First-principles data

Crystal  System  Method  Remark  Isotropic component of the ¹⁷⁷Hf hyperfine tensor [MHz]  ¹⁷⁷Hf anisotropic hyperfine parameter b (A∥ = a + 2b) [MHz]
monoclinic hafnium oxide  Zr replacing Hf next to Ti replacing Hf, charge -2, spin 1, about C1 symmetry, nucleus: Hf with 7 O at 2.05 to 2.27 Å, 3.39 Å from the atom with the most spin  PBEsol on HSE06 geometries  hardly checked against measurements for such a metal; the isotropic part lacks core polarization  3.56  -0.25